DFT results

| crystal | symmetry | case | method | remark | surface energy γ [J m-2] |
|---|---|---|---|---|---|
| orthorhombic TiGeSi | Fdd2, orthorhombic | (100) surface, 3.7 Å film | PET-OMAD-S (machine-learned potential) | - | 1.84 |
| monoclinic Si5C3Ge2 | C2, monoclinic | (100) surface, 15.3 Å film | DFT-r2SCAN | doubtful: it includes the strain energy of another functional's geometry | 1.84 |
| tetragonal ordered In0.4Al0.6As | I-4m2, tetragonal | (100) surface, 6.2 Å film | DFT-PBEsol | - | 0.74 |
| beta-AgAlO2 | - | (010) surface, 3.4 Å film | SevenNet-l3i5+D3(BJ) (machine-learned potential) | - | 1.52 |
| hexagonal La2AgCuSi2 | P-6m2, hexagonal | (11-20) surface, 6.4 Å film | MACE-MPA-0 (machine-learned potential) | - | 1.07 |
| Hg2ZnTe3 | Imm2 | (010) surface, 6.9 Å film | PBE+D3 | - | 0.38 |
| orthorhombic perovskite MgGeO3 | - | (001) surface, 7.4 Å film | DFT (LDA) | - | 1.69 |
| hexagonal CdTe | - | (11-20) surface, 9.4 Å film | PET-OMAD-S (machine-learned potential) | - | 0.22 |
| monoclinic RbBSe3 | P21/c, monoclinic | (010) surface, 6.1 Å film | MS2 | doubtful: it includes the strain energy of another functional's geometry | 0.12 |
| tetragonal W4Ag | I4/mmm, tetragonal | (110) surface, 6.8 Å film | DFT (LDA) | doubtful: it includes the strain energy of another functional's geometry | 3.06 |
| tetragonal Ti3Pd5 | P4/mmm, tetragonal | (110) surface, 7.0 Å film | MEAM (force field) | - | 2.06 |
| B2AsSb | P3m1 | (11-20) surface, 7.1 Å film | DFT-PBE | - | 0.95 |
| hexagonal NaNbSe2 | P63/mmc, hexagonal | (11-20) surface, 8.8 Å film | PET-OMAD-S+D3(BJ) (machine-learned potential) | - | 1.52 |
| rhombohedral InGaNAs | R3m, rhombohedral | (11-20) surface, 7.4 Å film | PET-OMat-S (machine-learned potential) | doubtful: the cell's symmetry or starting geometry may have kept it from a lower structure | -0.04 |
| monoclinic Pb3Se2Te | P21/m, monoclinic | (010) surface, 4.4 Å film | PET-MAD-S 1.6 (machine-learned potential) | - | 0.21 |
| tetragonal TiVFe2 | P4/mmm, tetragonal | (110) surface, 4.1 Å film | PET-OMat-S (machine-learned potential) | - | 2.32 |
| orthorhombic TiAsTe | Immm, orthorhombic | (100) surface, 3.5 Å film | DFT-PBEsol | - | 0.87 |
| orthorhombic CoPdNiSi6 | Imm2, orthorhombic | (100) surface, 3.8 Å film | MACE-MPA-0 (machine-learned potential) | - | 1.24 |
| ilmenite-type NaNbO3 | R-3 | (10-11) surface, 17.9 Å film | DFT-PBE | - | 0.57 |
| ZnO | - | (10-10) surface, 11.2 Å film | DFT-PBE | doubtful: it includes the strain energy of another functional's geometry | 0.90 |
| orthorhombic Ta2O5 | Pmmn, orthorhombic | (010) surface, 6.5 Å film | SevenNet-l3i5 (machine-learned potential) | - | 0.71 |
| tetragonal HfTa2C3 | I4/mmm, tetragonal | (001) surface, 6.7 Å film | rev-vdW-DF2 | - | 2.14 |
| rhombohedral PbSnSeTe | R3m, rhombohedral | (11-20) surface, 8.8 Å film | DFT (LDA) | - | 0.39 |
| Ni2GeSi | P21/m | (010) surface, 3.4 Å film | DFT-PBE | - | 1.37 |